| formula | space group | system | method | remark | result |
|---|---|---|---|---|---|
| CuCoZrS4 | Imma | holes | r2SCAN+SOC | The undoped crystal's own electrons and holes change the coefficient by 10 μV/K or more up to 10¹⁸ per cm³ at 300 K, up to 10²⁰ at 600 K and up to 10²⁰ at 900 K, and the second set's often at heavier doping and lower temperature too. Those values, of which some even have their sign reversed, hang on the gap, and on giving electrons and holes the same relaxation time. r2SCAN usually makes a gap too narrow | Seebeck coefficient (1e+18 cm⁻³ doping, 300 K) 539 μV/K; Seebeck coefficient (1e+19 cm⁻³ doping, 300 K) 400 μV/K; Seebeck coefficient (1e+20 cm⁻³ doping, 300 K) 212 μV/K; Seebeck coefficient (1e+21 cm⁻³ doping, 300 K) 66 μV/K |
| tetragonal Ga5AgS8 | P-42m | - | r2SCAN | - | hull distance 6 meV atom⁻¹; cohesive energy 3.66 eV per atom; D_calc 3.88 g/cm³ |